Crystal	Space group	Case	Functional	Remark	Result
α-cristobalite SiO₂(101) slab bearing 4.9 single silanols (≡Si-OH) per square nanometer of surface	-	loss peak (mostly the O-H stretch of weakly hydrogen-bonded OH bonded to Si; the lower in wavenumber of 2 such) in the infrared difference spectrum (after less before, reacting groups only, field normal to the surface, 20 cm-1 line width) of the step O-H* + Si(nPr)(OMe)3 → O-Si(OMe)3* + C3H8, slab model with a cell area of 1.6 nm²	r2SCAN+rVV10	such values missed their lab check in r2SCAN+rVV10; the product may have lower forms	harmonic vibrational frequency 3696 cm-1
bixbyite indium sesquioxide	Ia-3	(Oᵢ–Mo_In) defect complex, charge +1, C1 symmetry, local vibrational mode: the highest of 6, mainly a stretch of Mo-O	r2SCAN meta-GGA	its lab check passed, but had no case like this	harmonic frequency 838 cm-1; harmonic vibrational frequency with ¹⁸O substituted for ¹⁶O at the defect O atom 812 cm-1; localized-mode frequency in the harmonic approximation with an O at 2.40 Å from the defect's O labeled as ¹⁸O rather than ¹⁶O 830 cm-1
H/Si(110) (H-capped everywhere but the reacting site)	-	band of the Ge-Si stretch of SiH3 bonded to Ge (one mode per cell) at the reacting site after the step Si2H6(g) → SiH3* + SiH3* (at two bonded surface atoms (bare Si and bare Ge)), slab model with a cell area of 1.3 nm²	r2SCAN+rVV10	the product may have lower forms; less sure, as it couples to atoms that were held	harmonic vibrational frequency 338 cm-1; harmonic band position after H → D exchange 327 cm-1
monoclinic ZrO2	P21/c	C on O's site next to Hf on Zr's site, charge +4, at a 3-fold site of O, C1 symmetry, local vibrational mode: the 2nd highest of 3, an asymmetric O-C-O stretch	r2SCAN meta-GGA	its lab check passed, but had no case like this; the structure may be metastable in r2SCAN	harmonic frequency 1189 cm-1; harmonic LVM frequency (defect carbon as ¹³C instead of ¹²C) 1159 cm-1; ¹⁸O-labelled mode wavenumber in the harmonic approximation (label replacing one ¹⁶O at 1.32 Å from the C of the defect) 1172 cm-1
clean Al(111)	-	band of the Al-F stretch of F bonded to Al and Mo (the lower in wavenumber of 2 such; 3 modes per cell) at the reacting site after the step MoF6 → MoF5* + F*, slab model with a cell area of 1.1 nm²	r2SCAN+rVV10	such values missed their lab check in r2SCAN+rVV10; the product may have lower forms	intensity-weighted mean harmonic frequency 510 cm-1
MgO	Fm-3m	B on Mg's site, charge +1, C3v symmetry, local vibrational mode: the 3rd highest of 3	r2SCAN meta-GGA	its lab check passed, but had no case like this	harmonic frequency 754 cm-1; harmonic local-mode frequency with boron-10 substituted for the defect's boron-11 atom 775 cm-1
α-Al2O3	R-3c	C on Al's site next to La on Al's site, charge -2, C1 symmetry, local vibrational mode: the 2nd highest of 2, mainly a stretch of O-C	PBEsol at r2SCAN's lattice	its lab check passed, but had no case like this	harmonic frequency 943 cm-1
hexagonal lanthanum(III) oxide	-	(V_La–Si_La) defect complex, charge -2, C1 but nearly Cs symmetry, local vibrational mode: the highest of 5, mainly a stretch of O-Si	HSE06 at r2SCAN's lattice	its lab check passed, but had no case like this	harmonic frequency 887 cm-1
AlN(10-10) with OH and H coadsorbed one per site on all first-layer Al and N atoms respectively	-	band of the antisymmetric Al-N stretch of NH bonded to three Al (9 modes per cell), slab model with a cell area of 0.9 nm²	GGA-PBEsol	-	intensity-weighted mean harmonic frequency 637 cm-1
zinc-blende gallium(III) arsenide	-	(Zn_Ga–Si_Ga) defect complex, charge 0, Cs symmetry, local vibrational mode: the 2nd highest of 3	r2SCAN meta-GGA	-	harmonic frequency 370 cm-1; harmonic mode frequency ω (64-site supercell, Brillouin zone sampled at one point) 373 cm-1; harmonic frequency with the defect's ²⁸Si replaced by ³⁰Si 360 cm-1
zinc-blende aluminum arsenide	-	(Te_As–C_As) defect complex, charge 0, Cs symmetry, local vibrational mode: the 9th highest of 13 found about its light atoms, mostly of atoms other than the defect's C, in a phonon gap	r2SCAN meta-GGA	its lab check passed, but had no case like this; further local modes may be missing	harmonic frequency 290 cm-1
OH-terminated 4H-SiC(0001) (one OH per surface Si atom)	-	gain peak (mostly the O-H stretch of hydrogen-bonded OH bonded to Si; the highest in wavenumber of 3 such) in the infrared difference spectrum (after less before, reacting groups only, field normal to the surface, 20 cm-1 line width) of the step O-H* + HfCl4 → O-HfCl3* + HCl, slab model with a cell area of 1.0 nm²	r2SCAN+rVV10	an idealized termination; the product may have lower forms	harmonic vibrational frequency 3699 cm-1
clean Ru(0001)	-	band of the symmetric stretch of H bonded to Ru and Si (mixed with the antisymmetric stretch of H bonded to Ru and Si; 2 modes per cell) at the reacting site before the step SiH2Cl* → SiH2* + Cl* (earlier: SiH2Cl2 dissociates at its bond to Cl), slab model with a cell area of 1.0 nm²	r2SCAN+rVV10	such values missed their lab check in r2SCAN+rVV10; two H had left the Si atom beforehand, which the equation doesn't show	intensity-weighted mean harmonic frequency 1843 cm-1; harmonic band position after H → D exchange 1308 cm-1
clean Rh(111)	-	band of the wag of NH2 bonded to two Rh (2 modes per cell) at the reacting site after the step N2H4 → NH2* + NH2* (N2H4 dissociates at its N-N bond), slab model with a cell area of 1.0 nm²	rev-vdW-DF2	such values missed their lab check in r2SCAN+rVV10; the product may have lower forms	intensity-weighted mean harmonic frequency 711 cm-1
Ge(100)-2×1 saturated with one OH and one H per dimer (OH groups aligned on one side of the row)	-	band of the torsion of CH3 bonded to C (mixed with the skeletal bend at N bonded to two C and Hf; skeletal bend at Hf bonded to three N and O; one mode per cell) at the reacting site after the step O-H* + Hf(NEtMe)4 → O-Hf(NEtMe)3* + HNEtMe, slab model with a cell area of 1.3 nm²	GGA-PBEsol	the product may have lower forms	harmonic vibrational frequency 302 cm-1
a-InGaZnO₄ with 6.9 surface OH sites per nm²	-	band of the umbrella of CH3 bonded to C (mixed with the wag of CH2 bonded to C and O; 3 modes per cell) at the reacting site after the step O-H* + Si(OEt)4 → O-Si(OEt)3* + EtOH, slab model with a cell area of 1.2 nm²	rev-vdW-DF2	such values missed their lab check in r2SCAN+rVV10; one small patch, and a learned potential made the glass; the product may have lower forms	intensity-weighted mean harmonic frequency 1359 cm-1
CuAu-I ordered In₀.₅Ga₀.₅As	P-4m2	(Zn_Ga–Si_Ga) defect complex, In and Ga in alternate (001) planes (the real alloy is mostly random), charge 0, Cs symmetry, local vibrational mode: the 2nd highest of 3, mainly a stretch of As-Si	r2SCAN meta-GGA	-	harmonic frequency 346 cm-1; harmonic mode frequency ω (64-site supercell, Brillouin zone sampled at one point) 348 cm-1; harmonic frequency with the defect's ²⁸Si replaced by ³⁰Si 336 cm-1
wurtzite gallium(III) nitride	-	(V_N–Be_Ga) defect complex, charge 0, C3v symmetry, local vibrational mode: the 3rd highest of 3, in a phonon gap	RPBE at r2SCAN's lattice	its lab check passed, but had no case like this	harmonic frequency 427 cm-1
hydroxylated monoclinic HfO₂(-111) slab carrying 2.3 bridging and 2.3 terminal OH groups per square nanometer	-	gain peak (mostly the O-H stretch of hydrogen-bonded OH bonded to two Hf; the 2nd highest in wavenumber of 3 such) in the infrared difference spectrum (after less before, reacting groups only, field normal to the surface, 20 cm-1 line width) of the step O-H* + TaCl5 → O-TaCl4* + HCl, slab model with a cell area of 1.3 nm²	r2SCAN+rVV10	such values missed their lab check in r2SCAN+rVV10; the product may have lower forms	harmonic vibrational frequency 3326 cm-1
wurtzite ZnO	P63mc	Cu on Zn's site next to interstitial Li, charge +1, C1 symmetry, local vibrational mode: the highest of 2, mainly a stretch of O-Li	RPBE at r2SCAN's lattice	its lab check passed, but had no case like this; may lie within the host's longitudinal optical band	harmonic frequency 597 cm-1
clean Ir(111)	-	band of the twist of NH2 bonded to two Ir (the higher in wavenumber of 2 such; one mode per cell) at the reacting site after the step N2H4 → NH2* + NH2* (N2H4 dissociates at its N-N bond), slab model with a cell area of 1.0 nm²	GGA-PBEsol	such values missed their lab check in r2SCAN+rVV10; the product may have lower forms	harmonic vibrational frequency 799 cm-1
cubic yttrium(III) oxide	Ia-3	(V_Y–N_O) defect complex, charge +2, C1 symmetry, local vibrational mode: the highest of 3	HSE06 at r2SCAN's lattice	its lab check passed, but had no case like this	harmonic frequency 1413 cm-1
clean Si₀.₅Ge₀.₅(001) with the 2×1 reconstruction	-	band of the antisymmetric B-H stretch of BH2 bonded to Si (one mode per cell) at the reacting site after the step BH3(g) → BH2* + H* (at the two atoms of one dimer (bare Si and bare Si)), slab model with a cell area of 2.5 nm²	rev-vdW-DF2	the product may have lower forms	harmonic vibrational frequency 2585 cm-1